Calculations on Ba1 Cu1 Ga1 Pd1 in #160 with HSE06 yield a C13 of 23.11 GPa, a C33 of 79.11 GPa, a C44 of 9.58 GPa, a ν (Hill average) of 0.338, a longitudinal sound speed in the polycrystalline material of 3.456 km s⁻¹ and a vt (polycrystal) of 1.710 km s⁻¹. With HSE06, we obtain for Ba4 Ca1 S5 in #139 a theoretical band-gap energy of 3.05 eV. Calculations on Nb2 Pt1 Si2 in #71 with r2SCAN yield a theoretical band-gap energy of 0.00 eV. Calculations on wolframite-type scandium orthoniobate in #13 (under uniaxial strain of -2% in the [001] direction) with PBEsol yield a static dielectric constant ε0 of 25.4. With PBEsol, we obtain for Al6 As1 Sb1 Te4 in #12 a calculated density of 5.254 g/cm^3, a mean nearest-neighbor separation of 2.737 angstrom, an a of 6.927 angstrom, a b lattice parameter of 12.11 angstrom, a cell length c of 6.935 angstrom and a conventional unit-cell parameter β of 109.2 °. Calculations on As1 Be1 Cs1 in #129 with HSE06 (remark: doubtful: it includes the strain energy of another functional's geometry) yield a relative energy vs. the C2/m polymorph of 149.0 meV per atom. Calculations on Al2 Ga1 N4 Y1 in #25 (under uniaxial strain of +1.2% in the [010] direction) with r2SCAN+D3(BJ)-ATM yield a static dielectric constant ε0 of 10.6. With LDA, we obtain for Br1 Ca1 Cl1 Cs2 I2 in #71 an electron band mass of 0.32 m_e.